cadmium diarsenide (CdAs$_{2}$) [#92], (001)-oriented surface, 10.3-Å-thick slab | LDA | electron affinity χ: 3.81 eV
TiSn3S7Se [Pm], sheet, 1 layer | r²SCAN+D3(BJ) | electron affinity χ: 5.90 eV
tellurium(VI) oxide (TeO$_{3}$), 2D sheet | r2SCAN | electron affinity χ: 6.27 eV
BaAg$_{2}$GeS$_{4}$ (100) [#23], 10.0-Å-thick slab | PBEsol+D3(BJ) (remark: doubtful: a label or description may not fit the structure that was computed) | electron affinity χ: 4.12 eV
half-Heusler lithium magnesium nitride (110), 3.5-Å-thick slab | r2SCAN | electron affinity χ: 1.97 eV
ilmenite-type SnTiO3 [R-3], sheet, 2 layers | optPBE-vdW | electron affinity χ: 3.31 eV
ordered Cd$_{0.8}$Hg$_{0.2}$Te (010) [#8], 9.2-Å-thick slab | vdW-DF3-opt2 | electron affinity χ: 4.26 eV
ordered Ge$_{0.2}$Si$_{0.8}$ (001) [#141], 13.7 Å slab, dangling bonds saturated with H | PBEsol | electron affinity χ: 4.03 eV
melilite-type Ba$_{2}$CuGe$_{2}$O$_{7}$ (100), 12.7-Å-thick slab | SOGGA | electron affinity χ: 3.94 eV
Sr2Zn3O5 [Immm], (010) surface, 6.3 Å film | r²SCAN+D3(BJ) | electron affinity χ: 2.76 eV
RbTlO (110) [#12], 10.6-Å-thick slab | HISS+SOC | electron affinity χ: 1.12 eV
Sr$_{2}$SbBr, (001)-oriented film, approx. thickness: 10 Å, orientation: {100} (parent cubic basis), substitution: P for outermost Sb | r2SCAN | electron affinity χ: 2.00 eV
Sc$_{2}$S$_{2}$BrI [#25], 2D sheet, layer count 1 | HSEsol (remark: doubtful) | electron affinity χ: 4.01 eV
NiAs-type BaO [P63/mmc], (11-20) surface, 7.5 Å film | HSE06 | electron affinity χ: 0.59 eV [experiment: BaO (Fm-3m): electron affinity = 0.6 eV (approximate, oxide cathode, photoemission and absorption thresholds)]
In3PAs2 [Imm2], (100) surface, 8.5 Å film | vdW-DF-C09 | electron affinity χ: 3.98 eV
GaAlSeS [#156], 2D sheet, 2-layer stack | N12-SX (remark: doubtful) | electron affinity χ: 3.06 eV
ThOI2 [R3m], sheet, 1 layer | HSE06+D3(BJ) | electron affinity χ: 3.87 eV
silicon monoarsenide (SiAs), 2D sheet | r²SCAN+D4 | electron affinity χ: 3.67 eV
Cd$_{2}$OSe (100) [#62], 6.0-Å-thick slab | HSE03 | electron affinity χ: 4.19 eV
Sr$_{2}$ZnO$_{3}$ (001) [#15], 17.7-Å-thick slab | HSE06 | electron affinity χ: 1.81 eV
MgBeSe$_{2}$ (110) [#122], 10.0-Å-thick slab | LDA | electron affinity χ: 3.44 eV
Hf$_{2}$PtSe$_{3}$Te$_{3}$ [#8], 2D sheet, layer count 1 | HSE12s (remark: doubtful: this k-mesh is coarse for a metal) | electron affinity χ: 4.31 eV
InClBr$_{2}$ [#5], 2D sheet, layer count 1 | r²SCAN+D3(BJ) | electron affinity χ: 4.00 eV
Nowotny–Juza lithium zinc arsenide (110), 16.6-Å-thick slab | mTASK | electron affinity χ: 1.85 eV